Q: What does PBEsol give for Si: silicon with 3 O and 1 H added, in charge state +1, structure 62beab?
A: The E − E_start is -0.29 eV.

Q: What does DFT (r2SCAN) give for PaRbO₃ (R3̄m, #166)?
A: The E_f is -3.2 eV/atom.

Task: estimate the DFT (r2SCAN) result for HfO2: monoclinic HfO2 with 2 F and 1 N added, and 2 O removed, in charge state −1, structure d5bdb6.
Answer: E − E_start -1.10 eV

Q: What does DFT (PBE) give for a δ-Ni₃Nb(001) slab (without spin polarization)?
A: The work function φ is 4.8 eV.

Q: What does DFT (r2SCAN) give for CoRbO₂ (I4̄2d, #122)?
A: The E_f is -1.4 eV/atom.

Task: estimate the hybrid DFT (HSE06) result for Ti₂Mg₃O₅ (R3̄m, #166).
Answer: Heyd–Scuseria–Ernzerhof (HSE06) bulk modulus B 204 GPa, modulus of rigidity from HSE06 165 GPa and Young's modulus E from the HSE06 hybrid functional 389 GPa

Q: What does an optimally tuned hybrid (PBE-based, with a spin-orbit correction) give for CdSb2O6 (P-31m)?
A: The calculated lowest direct band gap minus fundamental band gap from the optimally tuned hybrid is 0.32 eV.

Q: What does DFT (PBE) give for Th₃CsAs₄ (R3̄m, #166)?
A: The E_f is -1.2 eV/atom.